DFT results

antiperovskite Ti₃InC was studied in DFT-LDA, where its density of states within about 0.4 eV of the Fermi level equals 0.697 states/eV per atom.
AlInTe2 (P4/mmm) was studied in PBEsol+D3(BJ), where its density of states within about 0.4 eV of the Fermi level equals 0.376 states/eV per atom and its energy of mixing from InTe and AlTe in the Fm-3m structure equals 39.36 meV/atom.
Within DFT (r2SCAN), HfV2Al3In (Fmm2) is found to have a density of states within about 0.4 eV of the Fermi level of 0.539 states/eV per atom, a highest zone-centre vibration of the computed cell of 388.2 cm⁻¹ and an energy of mixing from HfV2In4 and HfV2Al4 in the I4/mmm structure of 25.10 meV/atom.
Within optB88-vdW, Sc₂Ni₃Rh₃B₄ (Cmmm) is found to have a density of states within about 0.4 eV of the Fermi level of 0.444 states/eV per atom.
Within AM05, CaNbO₃ (R3̄c) is found to have a density of states within about 0.4 eV of the Fermi level of 0.324 states/eV per atom.
Within WC, Rb₂TaF₄ (I4/mmm) (cell parameters taken from Rb₂VF₄) is found to have a density of states within about 0.4 eV of the Fermi level of 0.636 states/eV per atom.
Mg₃AlB₈ (P6/mmm) was studied in OFR2, where its density of states within about 0.4 eV of the Fermi level equals 0.179 states/eV per atom.
MnPtNi₂N (P4/mmm) was studied in DFT-LDA, where its density of states within about 0.4 eV of the Fermi level equals 1.032 states/eV per atom and its largest spin moment on one atom equals 2.609 μB.
ordered Sr₀.₅Ca₀.₅Sb₂ (P1̄) was studied in AM05, where its density of states within about 0.4 eV of the Fermi level equals 0.322 states/eV per atom.
Within DFT (r2SCAN), TaV3Pt4 (I4/mmm) is found to have a density of states within about 0.4 eV of the Fermi level of 0.723 states/eV per atom, a highest zone-centre vibration of the computed cell of 261.7 cm⁻¹ and an energy of mixing from VPt and TaPt in the P4/mmm structure of 5.693 meV/atom.
BaCa3Ir2Ag2N2 (Fmmm) was studied in r2SCAN-L, where its density of states within about 0.4 eV of the Fermi level equals 0.383 states/eV per atom and its energy of mixing from Ba2IrAgN and Ca2IrAgN in the P4/mmm structure equals 49.64 meV/atom.
ZrAuGaSn (P1̄) was studied in optB88-vdW, where its density of states within about 0.4 eV of the Fermi level equals 0.433 states/eV per atom.
Mg₃La₃Sc₃Cd₂In (Imm2) was studied in DFT (r2SCAN), where its density of states within about 0.4 eV of the Fermi level equals 0.908 states/eV per atom, its highest zone-centre vibration of the computed cell equals 219.7 cm⁻¹ and its energy of mixing from MgLaScIn and MgLaScCd in the F-43m structure equals -1.974 meV/atom.
Pb₇Ge₄Si (P3m1) was studied in DFT-LDA, where its density of states within about 0.4 eV of the Fermi level equals 0.404 states/eV per atom.
TiZr₂Ag (Cmmm) was studied in LAK, where its density of states within about 0.4 eV of the Fermi level equals 0.806 states/eV per atom.
Within DFT-LDA, Co₂FeGa (P4/mmm) is found to have a density of states within about 0.4 eV of the Fermi level of 0.798 states/eV per atom, a spin polarisation near the Fermi level of -28.88 % and a largest spin moment on one atom of 2.581 μB.